DFT results

| formula | space group | functional | result |
|---|---|---|---|
| tetragonal RhIrPt₂ | P4/nmm | r²SCAN | volume 14.6 A^3/atom |
| rhombohedral Li₈TaNb₇O₂₄ | R3 | HSE06 | calculated band gap 5.04 eV |
| VCrMnIr | F-43m | r²SCAN | 3d orbital population per V atom (occupied states) 3.9; V 3d-band center vs. E_F (occupied states) -2.50 eV; 3d orbital population per Cr atom (occupied states) 5.1; Cr 3d-band center vs. E_F (occupied states) -2.58 eV; 3d orbital population per Mn atom (occupied states) 5.5; Mn 3d-band center vs. E_F (occupied states) -3.34 eV |
| tetragonal Ca₅PtAu₄ | P4/mmm | r²SCAN | reflectivity at 450 nm 50 %; reflectivity at 550 nm 53 %; reflectivity at 633 nm 57 %; reflectivity at 650 nm 59 % |